Calculated properties

cubic AlN (#216), (110)-oriented surface, 4.7 Å thick | r2SCAN meta-GGA | average distance from each atom to its closest neighbor: 1.816 Å | geometric slab thickness excluding atomic radii: 3.074 Å | shortest interatomic contact: 1.783 Å
ordered Hf0.5Ti0.5O2 (#109), (110)-oriented surface, 7.1 Å thick | DFT (PBEsol) | average distance from each atom to its closest neighbor: 1.904 Å | geometric slab thickness excluding atomic radii: 6.625 Å | shortest interatomic contact: 1.803 Å
GaBO2S (#46), (010)-oriented surface, 9.0 Å thick | DFT (PBEsol) | average distance from each atom to its closest neighbor: 1.651 Å | geometric slab thickness excluding atomic radii: 7.706 Å | shortest interatomic contact: 1.360 Å
BiCrS2Br2 (#25), two-dimensional (2D) nanosheet, 1-layer | rev-vdW-DF2 | average distance from each atom to its closest neighbor: 2.589 Å | out-of-plane distance between the outermost atoms: 6.343 Å | unit cell dimension a: 3.744 Å | cell parameter along the b axis: 5.114 Å